compound	system	functional	remark	result
pyrrole adsorbed on bare Rh(111)	adsorbed as the whole molecule, 1.01 per square nanometre	vdW-DF2	the same calculation in r2SCAN+rVV10 missed its lab check	adsorption energy E_ads (negative = exothermic) -0.73 eV
(3-aminopropyl)triethoxysilane adsorbed on bare W(110)	adsorbed as the whole molecule, 0.67 per square nanometre	vdW-DF2	the same calculation in r2SCAN+rVV10 missed its lab check	adsorption energy E_ads (negative = exothermic) -1.55 eV
surface-bound CH3CH(CH3)NCHCH3 on silicon-terminated CoSi2(111)	-	RPBE//rev-vdW-DF2	the same calculation in rev-vdW-DF2 missed its lab check	E_ads (negative if bound) 0.18 eV; formation energy relative to CH4(g), NH3(g) and H2(g) 5.41 eV
Al(acac)Cl2* on Al/Rh-terminated RhAl(110)	acac: acetylacetonate	RPBE//rev-vdW-DF2	the same calculation in rev-vdW-DF2 missed its lab check	E_ads (negative if bound) 0.68 eV; formation energy relative to Al(s), CH4(g), H2O(g), HCl(g) and H2(g) 2.92 eV
MgCp2 adsorbed on bare amorphous InGaZnO4	adsorbed as the whole molecule, 0.86 per square nanometre	rev-vdW-DF2//r2SCAN+rVV10	not checked against measurements; partly dissociated, with a bond stretched by over 18%; one small patch, and a learned potential made the glass; at best metastable, as a reacted form is lower in r2SCAN+rVV10	adsorption energy E_ads (negative = exothermic) -2.30 eV
MeSH adsorbed on amorphous SiO2 with 4.1 F per nm²	adsorbed as the whole molecule, 0.69 per square nanometre	HSE06-D3//r2SCAN+rVV10	not checked against measurements; one small patch, and a learned potential made the glass; the surface is metastable, as it has a lower form	adsorption energy E_ads (negative = exothermic) -0.44 eV
hydroxylated α-Al2O3(0001) (15.3 bridging OH per nm²) with adsorbed BF3	adsorbed as the whole molecule, 0.73 per square nanometre	r2SCAN+rVV10	not checked against measurements	adsorption energy E_ads (negative = exothermic) -1.59 eV
AlMe3 adsorbed on amorphous Si3N4 with 4.3 NH2 and 4.3 NH per nm²	adsorbed as the whole molecule, 0.86 per square nanometre	HSE06-D3//r2SCAN+rVV10	not checked against measurements; one small patch, and a learned potential made the glass; counts from the monomer, though the vapour can be largely dimers; the surface is metastable, as it has a lower form	adsorption energy E_ads (negative = exothermic) -1.79 eV
SiMe3(NHSiMe3) adsorbed on hydroxylated wurtzite ZnO(10-10), with 3.0 terminal OH, 3.0 bridging OH and 3.0 H2O per nm²	coverage 0.75 per nm², intact	rev-vdW-DF2//r2SCAN+rVV10	not checked against measurements	adsorption energy E_ads (negative = exothermic) -0.84 eV
ZrCp2Cl2 adsorbed on bare Cu(111)	adsorbed as the whole molecule, 1.14 per square nanometre	vdW-DF2	the same calculation in r2SCAN+rVV10 missed its lab check	adsorption energy E_ads (negative = exothermic) -0.59 eV
SiF4 on clean Ir(111)	adsorbed as the whole molecule, 0.98 per square nanometre	rev-vdW-DF2	the same calculation in r2SCAN+rVV10 missed its lab check	adsorption energy E_ads (negative = exothermic) -0.21 eV
ethanol/Pd(111) adsorption system with a clean substrate surface	adsorbed as the whole molecule, 0.95 per square nanometre	vdW-DF2	the same calculation in r2SCAN+rVV10 missed its lab check	adsorption energy E_ads (negative = exothermic) -0.53 eV
O2 on fluorinated anatase TiO2(101) (5.2 terminal and 5.2 bridging F per nm²)	adsorbed as the whole molecule, 0.86 per square nanometre	HSE06-D3//r2SCAN+rVV10	not checked against measurements	adsorption energy E_ads (negative = exothermic) -0.11 eV
Ta(NMe2)5 adsorbed on fluorinated monoclinic HfO2(-111), with 18.3 F per nm²	adsorbed as the whole molecule, 0.76 per square nanometre	r2SCAN+rVV10	not checked against measurements; the surface is metastable, as it has a lower form; a bond of the surface opens	adsorption energy E_ads (negative = exothermic) -1.90 eV
SiMe3(NHSiMe3) adsorbed on bare β-Mo2N(001)	adsorbed as the whole molecule, 0.69 per square nanometre	r2SCAN+rVV10	this method missed its lab check; the surface is metastable, as it has a lower form; at best metastable, as a reacted form is lower in r2SCAN+rVV10	adsorption energy E_ads (negative = exothermic) -1.33 eV
NH3 adsorbed on graphite(0001)	adsorbed as the whole molecule, 0.77 per square nanometre	RPA@PBEsol//r2SCAN+rVV10	-	adsorption energy E_ads (negative = exothermic) -0.09 eV
AlCl3 on an AlN(0001) slab with NH2 on three out of four top Al atoms and NH3 on the others	adsorbed as the whole molecule, 1.00 per square nanometre	HSE06-D3//r2SCAN+rVV10	not checked against measurements; the slab has an unscreened polarization field; counts from the monomer, though the vapour can be largely dimers	adsorption energy E_ads (negative = exothermic) -2.76 eV
N2 adsorbed on bare Ti(0001)	coverage 0.84 per nm², intact	vdW-DF2	the same calculation in r2SCAN+rVV10 missed its lab check	adsorption energy E_ads (negative = exothermic) -3.08 eV
acetylacetone (enol) adsorbed on Si(100)-(2×1), with one OH and one H on each dimer, and every OH on the same side of the row	adsorbed as the whole molecule, 0.85 per square nanometre	RPBE-D3//r2SCAN+rVV10	not checked against measurements; at best metastable, as a reacted form is lower in r2SCAN+rVV10	adsorption energy E_ads (negative = exothermic) -0.61 eV
SiHBr3 adsorbate on (021)-oriented C49 TiSi2 terminated by its Si plane (lattice constants a < c < b)	-	r2SCAN+rVV10//rev-vdW-DF2	the same calculation in rev-vdW-DF2 missed its lab check	E_ads (negative if bound) -0.43 eV; formation energy relative to HBr(g), SiH4(g) and H2(g) -2.83 eV
AlH3(N(CH3)3) adsorbed on Al-terminated Al3Ta(110) precovered with 3.6 N(CH3)2 per nm²	1.4 nm² cell	optB88-vdW//rev-vdW-DF2	the same calculation in rev-vdW-DF2 missed its lab check on clean surfaces; an adsorbed state may be short-lived	E_ads (negative if bound) -0.68 eV
MoF6 adsorbed on NH-precovered Mo(110) with 10.7 NH per nm²	periodic surface cell of 1.12 square nanometres	optB88-vdW//rev-vdW-DF2	the same calculation in rev-vdW-DF2 missed its lab check on clean surfaces	E_ads (negative if bound) -2.75 eV; coverage-induced change in adsorption energy from the clean surface (positive if weaker) 0.06 eV
atomic F adsorbed on a free monolayer of h-BN	0.74/nm² coverage	r2SCAN+rVV10	not checked against measurements; the gap nearly closes, so it's sensitive to the cell and method	adsorption energy E_ads (negative = exothermic) -1.61 eV; adsorption energy with respect to 1/2 F2(g) -0.75 eV
SiMe3(NMe2) adsorbed on GaN(0001), with NH2 on three in four of the top Ga atoms and NH3 on the rest	adsorbed as the whole molecule, 0.95 per square nanometre	RPBE-D3//r2SCAN+rVV10	not checked against measurements; the slab has an unscreened polarization field	adsorption energy E_ads (negative = exothermic) -0.57 eV